First-principles data

HSE06 on r2SCAN geometries predicts that an O atom (neighbours Ga at 1.87 Å (which has 5 O), Zn at 1.94 Å (4 O), Zn at 2.02 Å (5 O), Zn at 2.33 Å (5 O); 2.52 Å from the defect) at interstitial H (charge 0; as H on metal; nearest metals Zn at 1.8 Å, Zn at 1.8 Å, Zn at 2.1 Å, Zn at 2.4 Å and Ga at 3.0 Å) in amorphous In-Ga-Zn oxide (In:Ga:Zn = 1:3:6) (remark: a learned potential made the glass; the structure isn't a minimum in HSE06; this form is never the stable one in HSE06) has a net s spin on the atom (in its PAW sphere) of 0.003 electrons and a net p spin on the atom (in its PAW sphere) of 0.093 electrons.
r²SCAN gives a Ga atom (neighbours O at 1.82, 1.84 and 1.86 Å; nearest metal Ga at 2.91 Å; 1.68 Å from the defect) with the most spin in its sphere at an O vacancy (charge +1; the missing O was bonded to 2 Ga and 1 Zn; nearest metals Ga at 1.7 Å, Ga at 1.8 Å, Zn at 2.2 Å, Zn at 3.0 Å and Ga at 3.0 Å) in amorphous Ga-Zn-O with Ga:Zn = 2:1 (remark: a learned potential made the glass; this form is never the stable one in HSE06) a net s spin on the atom (in its PAW sphere) of 0.077 electrons, a net p spin on the atom (in its PAW sphere) of 0.098 electrons and a net d spin on the atom (in its PAW sphere) of 0.008 electrons.
r²SCAN predicts that an O atom (neighbours Zn at 1.90 Å (which has 4 O), Ga at 1.91 Å (4 O), Ga at 1.93 Å (4 O); 1.77 Å from the defect) at an O vacancy (charge +1; the missing O was bonded to 2 Ga and 1 Zn; nearest metals Ga at 1.7 Å, Ga at 1.7 Å, Zn at 2.6 Å, Ga at 3.3 Å and Zn at 3.5 Å) in In-Ga-Zn oxide (amorphous, 1:3:2 metal atomic ratio) (remark: a learned potential made the glass; this form is never the stable one in HSE06) has a net s spin on the atom (in its PAW sphere) of 0.010 electrons and a net p spin on the atom (in its PAW sphere) of 0.053 electrons.
r²SCAN predicts that an In atom (neighbours O at 2.09, 2.11, 2.18, 2.24 and 2.31 Å; nearest metal Zn at 3.09 Å; 5.22 Å from the defect) at an O vacancy (charge +1; the missing O was bonded to 2 Ga and 2 Zn; nearest metals Ga at 1.8 Å, Ga at 1.9 Å, Zn at 2.5 Å, Zn at 2.7 Å and Zn at 3.3 Å) in amorphous In-Ga-Zn oxide (In:Ga:Zn = 1:1:4) (remark: a learned potential made the glass; it may ionize in a larger cell; this form is never the stable one in HSE06) has a net s spin on the atom (in its PAW sphere) of 0.006 electrons, a net p spin on the atom (in its PAW sphere) of 0.002 electrons and a net d spin on the atom (in its PAW sphere) of 0.001 electrons.
LAK on r2SCAN geometries predicts that an In atom (neighbours O at 1.99, 2.10, 2.13, 2.14 and 2.16 Å; nearest metal Zn at 3.03 Å; 4.24 Å from the defect) at interstitial H (charge 0; as H on metal; nearest metals Zn at 1.7 Å, In at 2.2 Å, Zn at 2.4 Å, Zn at 2.6 Å and Zn at 3.2 Å) in In-Ga-Zn oxide (amorphous, 1:1:2 metal atomic ratio) (remark: a learned potential made the glass; the structure isn't a minimum in HSE06; this form is never the stable one in HSE06) has a net s spin on the atom (in its PAW sphere) of -0.001 electrons, a net p spin on the atom (in its PAW sphere) of 0.000 electrons and a net d spin on the atom (in its PAW sphere) of 0.001 electrons.
r²SCAN gives an In atom (neighbours O at 2.05, 2.12, 2.14 and 2.32 Å; nearest metal Zn at 3.21 Å; 1.99 Å from the defect) with the most spin in its sphere at an O vacancy (charge +1; the missing O was bonded to 3 In and 1 Zn; nearest metals In at 2.0 Å, In at 2.3 Å, Zn at 2.4 Å, In at 2.4 Å and Zn at 3.2 Å) in In-Ga-Zn oxide (amorphous, 4:1:1 metal atomic ratio) (remark: a learned potential made the glass; it may ionize in a larger cell; this form is never the stable one in HSE06) a net s spin on the atom (in its PAW sphere) of 0.085 electrons, a net p spin on the atom (in its PAW sphere) of 0.065 electrons and a net d spin on the atom (in its PAW sphere) of 0.007 electrons.
LAK on r2SCAN geometries predicts that a Zn atom (neighbours O at 1.90, 1.91 and 1.99 Å; H at 1.70 Å; nearest metal Zn at 2.78 Å; 1.7 Å from the defect) at an O vacancy holding two H (charge +1; as two H on metals; the missing O was bonded to 2 In and 2 Zn; nearest metals Zn at 1.8 Å, Zn at 2.4 Å, In at 2.5 Å, In at 2.6 Å and Zn at 2.7 Å) in amorphous In-Zn oxide (In:Zn = 1:3) (remark: a learned potential made the glass; the structure isn't a minimum in HSE06; this form is never the stable one in HSE06) has a net s spin on the atom (in its PAW sphere) of -0.013 electrons, a net p spin on the atom (in its PAW sphere) of 0.009 electrons and a net d spin on the atom (in its PAW sphere) of 0.080 electrons.
HSE06 on r2SCAN geometries predicts that a Zn atom (neighbours O at 1.96, 1.97, 2.10 and 2.11 Å; H at 1.74 Å; nearest metal Zn at 2.93 Å; 1.74 Å from the defect) at interstitial H (charge 0; as H on metal; nearest metals Zn at 1.7 Å, Zn at 1.8 Å, In at 2.3 Å, In at 2.7 Å and Zn at 3.5 Å) in amorphous In-Zn-O with In:Zn = 1:2 (remark: a learned potential made the glass; this form is never the stable one in HSE06) has a net s spin on the atom (in its PAW sphere) of 0.002 electrons, a net p spin on the atom (in its PAW sphere) of 0.010 electrons and a net d spin on the atom (in its PAW sphere) of 0.047 electrons.
r²SCAN predicts that an H atom (neighbours Ga at 1.66 Å (which has 3 O), Zn at 1.75 Å (3 O); nearest O at 2.65 and 2.68 Å) at an O vacancy holding one H (charge 0; as H on metal; the missing O was bonded to 1 In, 1 Ga and 2 Zn; nearest metals Ga at 1.9 Å, Zn at 2.0 Å, In at 2.2 Å, Zn at 2.7 Å and Ga at 3.5 Å) in underdense amorphous InGaZnO4 of density 5.53 g/cm³ (remark: a learned potential made the glass; it may ionize in a larger cell; this form is never the stable one in HSE06) has a net s spin on the atom (in its PAW sphere) of 0.008 electrons.
LAK on r2SCAN geometries predicts that an In atom (neighbours O at 2.13, 2.14, 2.16, 2.17, 2.22 and 2.43 Å; nearest metal Ga at 3.06 Å; 3.64 Å from the defect) at an O vacancy (charge +1; the missing O was bonded to 3 Ga; nearest metals Ga at 1.5 Å, Ga at 2.4 Å, Ga at 2.7 Å, Ga at 2.8 Å and Ga at 3.1 Å) in amorphous In-Ga oxide (In:Ga = 1:5) (remark: a learned potential made the glass; it may ionize in a larger cell; this form is never the stable one in HSE06) has a net s spin on the atom (in its PAW sphere) of 0.003 electrons, a net p spin on the atom (in its PAW sphere) of 0.000 electrons and a net d spin on the atom (in its PAW sphere) of 0.000 electrons.
HSE06 on r2SCAN geometries gives a Ga atom (neighbours O at 1.89, 1.89, 1.90, 1.95 and 2.14 Å; nearest metal Ga at 2.87 Å; 4.27 Å from the defect) at an O vacancy holding one H (charge 0; as H on metal; the missing O was bonded to 3 Ga; nearest metals Ga at 1.6 Å, Ga at 1.8 Å, Ga at 2.0 Å, Ga at 3.2 Å and Ga at 3.4 Å) in a-Ga2O3 (remark: a learned potential made the glass; this form is never the stable one in HSE06) a net s spin on the atom (in its PAW sphere) of 0.004 electrons, a net p spin on the atom (in its PAW sphere) of 0.004 electrons and a net d spin on the atom (in its PAW sphere) of 0.001 electrons.
LAK on r2SCAN geometries predicts that an In atom (neighbours O at 2.04, 2.08, 2.19 and 2.20 Å; nearest metal Zn at 3.01 Å; 1.9 Å from the defect) with the most spin in its sphere at an O vacancy (charge +1; the missing O was bonded to 4 In; nearest metals In at 1.9 Å, In at 2.2 Å, In at 2.3 Å, In at 2.4 Å and Ga at 3.4 Å) in In-Ga-Zn oxide (amorphous, 3:1:2 metal atomic ratio) (remark: a learned potential made the glass; it may ionize in a larger cell) has a net s spin on the atom (in its PAW sphere) of 0.093 electrons, a net p spin on the atom (in its PAW sphere) of 0.079 electrons and a net d spin on the atom (in its PAW sphere) of 0.006 electrons.
LAK on r2SCAN geometries gives an O atom (neighbours In at 2.15 Å (which has 4 O), In at 2.17 Å (6 O), In at 2.17 Å (5 O), In at 2.22 Å (5 O); 3.5 Å from the defect) at an O vacancy (charge +1; the missing O was bonded to 2 In and 1 Zn; nearest metals Zn at 2.0 Å, In at 2.0 Å, In at 2.0 Å, In at 3.6 Å and Zn at 3.6 Å) in amorphous In-Zn oxide (In:Zn = 2:1) (remark: a learned potential made the glass; the structure isn't a minimum in HSE06; it may ionize in a larger cell; this form is never the stable one in HSE06) a net s spin on the atom (in its PAW sphere) of 0.004 electrons and a net p spin on the atom (in its PAW sphere) of 0.046 electrons.
LAK on r2SCAN geometries predicts that an O atom (neighbours Zn at 1.85 Å (which has 3 O), Zn at 1.89 Å (4 O), Zn at 1.89 Å (4 O); 3.14 Å from the defect) at interstitial H (charge 0; as H on metal; nearest metals Zn at 1.7 Å, Zn at 1.8 Å, Zn at 3.1 Å, Zn at 3.3 Å and Ga at 3.3 Å) in amorphous Ga-Zn-O with Ga:Zn = 1:5 (remark: a learned potential made the glass; the structure isn't a minimum in HSE06; this form is never the stable one in HSE06) has a net s spin on the atom (in its PAW sphere) of 0.002 electrons and a net p spin on the atom (in its PAW sphere) of 0.070 electrons.
r²SCAN gives a Ga atom (neighbours O at 1.89, 1.89, 1.91 and 1.93 Å; nearest metal Ga at 3.03 Å; 4.75 Å from the defect) at an O vacancy (charge +1; the missing O was bonded to 2 Ga and 1 Zn; nearest metals Ga at 1.7 Å, Ga at 2.5 Å, Zn at 2.8 Å, Ga at 3.4 Å and Ga at 3.6 Å) in amorphous Ga-Zn-O with Ga:Zn = 5:1 (remark: a learned potential made the glass; it may ionize in a larger cell; this form is never the stable one in HSE06) a net s spin on the atom (in its PAW sphere) of 0.036 electrons, a net p spin on the atom (in its PAW sphere) of 0.029 electrons and a net d spin on the atom (in its PAW sphere) of 0.011 electrons.
HSE06 on r2SCAN geometries gives an O atom (neighbours Zn at 1.91 Å (which has 3 O), Zn at 1.92 Å (5 O), Zn at 1.96 Å (5 O), Zn at 2.36 Å (4 O); 2.6 Å from the defect) at interstitial H (charge 0; as H on metal; nearest metals Zn at 1.7 Å, Zn at 1.8 Å, Zn at 2.1 Å, Zn at 3.5 Å and Ga at 3.5 Å) in In-Ga-Zn oxide (amorphous, 2:1:3 metal atomic ratio) (remark: a learned potential made the glass; the structure isn't a minimum in HSE06; this form is never the stable one in HSE06) a net s spin on the atom (in its PAW sphere) of 0.004 electrons and a net p spin on the atom (in its PAW sphere) of 0.134 electrons.
r²SCAN gives an O atom (neighbours Zn at 1.91 Å (which has 4 O), Zn at 2.06 Å (4 O), In at 2.10 Å (5 O), In at 2.27 Å (6 O); H at 2.20 Å; 2.2 Å from the defect) at interstitial H (charge 0; as H on metal; nearest metals Zn at 1.6 Å, Zn at 1.9 Å, In at 2.4 Å, Zn at 3.1 Å and Zn at 3.2 Å) in amorphous In-Zn oxide (In:Zn = 1:1) (remark: a learned potential made the glass; the structure isn't a minimum in HSE06; this form is never the stable one in HSE06) a net s spin on the atom (in its PAW sphere) of 0.003 electrons and a net p spin on the atom (in its PAW sphere) of 0.109 electrons.
r²SCAN predicts that an O atom (neighbours Zn at 1.93 Å (which has 4 O), Ga at 1.99 Å (5 O), In at 2.15 Å (5 O), In at 2.21 Å (4 O); 3.57 Å from the defect) at an O vacancy holding one H (charge 0; as H on metal; the missing O was bonded to 1 In and 2 Ga; nearest metals Ga at 1.9 Å, In at 2.6 Å, Ga at 2.7 Å, In at 3.0 Å and In at 3.6 Å) in In-Ga-Zn oxide (amorphous, 1:2:1 metal atomic ratio) (remark: a learned potential made the glass; this form is never the stable one in HSE06) has a net s spin on the atom (in its PAW sphere) of 0.006 electrons and a net p spin on the atom (in its PAW sphere) of 0.052 electrons.
r²SCAN predicts that an In atom (neighbours O at 2.10, 2.24, 2.26, 2.27, 2.31 and 2.35 Å; nearest metal Ga at 3.10 Å; 4.53 Å from the defect) at an O vacancy (charge +1; the missing O was bonded to 2 In and 1 Ga; nearest metals In at 2.0 Å, In at 2.1 Å, Ga at 2.8 Å, Zn at 3.7 Å and Ga at 3.8 Å) in In-Ga-Zn oxide (amorphous, 2:1:1 metal atomic ratio) (remark: a learned potential made the glass; this form is never the stable one in HSE06) has a net s spin on the atom (in its PAW sphere) of 0.001 electrons, a net p spin on the atom (in its PAW sphere) of 0.000 electrons and a net d spin on the atom (in its PAW sphere) of 0.000 electrons.
HSE06 on r2SCAN geometries gives a Zn atom (neighbours O at 1.94, 1.94, 1.99 and 2.27 Å; H at 1.70 Å; nearest metal In at 3.02 Å; 1.7 Å from the defect) at interstitial H (charge 0; as H on metal; nearest metals Zn at 1.7 Å, Zn at 2.8 Å, Ga at 2.9 Å, In at 3.2 Å and In at 3.3 Å) in In-Ga-Zn oxide (amorphous, 2:1:2 metal atomic ratio) (remark: a learned potential made the glass; the structure isn't a minimum in HSE06; this form is never the stable one in HSE06) a net s spin on the atom (in its PAW sphere) of 0.002 electrons, a net p spin on the atom (in its PAW sphere) of 0.018 electrons and a net d spin on the atom (in its PAW sphere) of 0.073 electrons.
LAK on r2SCAN geometries gives an O atom (neighbours Ga at 1.85 Å (which has 4 O), Ga at 1.86 Å (3 O), In at 2.14 Å (5 O); 3.01 Å from the defect) at an O vacancy (charge +1; the missing O was bonded to 1 In and 2 Ga; nearest metals Ga at 2.1 Å, Ga at 2.5 Å, In at 2.6 Å, In at 3.3 Å and Ga at 3.3 Å) in amorphous In-Ga-O with In:Ga = 2:1 (remark: a learned potential made the glass; it may ionize in a larger cell; this form is never the stable one in HSE06) a net s spin on the atom (in its PAW sphere) of 0.008 electrons and a net p spin on the atom (in its PAW sphere) of 0.034 electrons.
LAK on r2SCAN geometries predicts that a Zn atom (neighbours O at 1.94, 1.95, 1.98 and 2.11 Å; H at 1.90 Å; nearest metal Zn at 2.69 Å; 1.9 Å from the defect) at interstitial H (charge 0; as H on metal; nearest metals Zn at 1.7 Å, Zn at 1.9 Å, Ga at 3.1 Å, Zn at 3.4 Å and Ga at 3.6 Å) in amorphous Ga-Zn-O with Ga:Zn = 1:1 (remark: a learned potential made the glass; the structure isn't a minimum in HSE06; this form is never the stable one in HSE06) has a net s spin on the atom (in its PAW sphere) of -0.010 electrons, a net p spin on the atom (in its PAW sphere) of -0.011 electrons and a net d spin on the atom (in its PAW sphere) of 0.063 electrons.
LAK on r2SCAN geometries gives a Ga atom (neighbours O at 1.83, 1.83, 1.88 and 1.89 Å; nearest metal Zn at 2.79 Å; 4.19 Å from the defect) at an O vacancy (charge +1; the missing O was bonded to 2 In and 1 Ga; nearest metals Ga at 1.6 Å, In at 2.5 Å, In at 2.6 Å, Zn at 2.9 Å and Ga at 2.9 Å) in In-Ga-Zn oxide (amorphous, 2:3:1 metal atomic ratio) (remark: a learned potential made the glass; this form is never the stable one in HSE06) a net s spin on the atom (in its PAW sphere) of 0.006 electrons, a net p spin on the atom (in its PAW sphere) of 0.006 electrons and a net d spin on the atom (in its PAW sphere) of 0.001 electrons.
LAK on r2SCAN geometries predicts that a Ga atom (neighbours O at 1.83, 1.84 and 1.86 Å; nearest metal Zn at 2.81 Å; 1.77 Å from the defect) with the most spin in its sphere at an O vacancy (charge +1; the missing O was bonded to 2 Ga and 1 Zn; nearest metals Zn at 1.8 Å, Ga at 1.8 Å, Ga at 2.3 Å, Zn at 3.5 Å and In at 3.6 Å) in In-Ga-Zn oxide (amorphous, 1:4:1 metal atomic ratio) (remark: a learned potential made the glass; this form is never the stable one in HSE06) has a net s spin on the atom (in its PAW sphere) of 0.095 electrons, a net p spin on the atom (in its PAW sphere) of 0.106 electrons and a net d spin on the atom (in its PAW sphere) of 0.010 electrons.
LAK on r2SCAN geometries predicts that an In atom (neighbours O at 2.10, 2.12, 2.22, 2.23, 2.31 and 2.46 Å; nearest metal Zn at 3.14 Å; 4.61 Å from the defect) at interstitial H (charge 0; as H on metal; nearest metals Zn at 1.9 Å, Zn at 2.8 Å, Zn at 3.0 Å, In at 3.0 Å and In at 3.1 Å) in amorphous In-Zn-O with In:Zn = 5:1 (remark: a learned potential made the glass; this form is never the stable one in HSE06) has a net s spin on the atom (in its PAW sphere) of 0.002 electrons, a net p spin on the atom (in its PAW sphere) of 0.003 electrons and a net d spin on the atom (in its PAW sphere) of 0.002 electrons.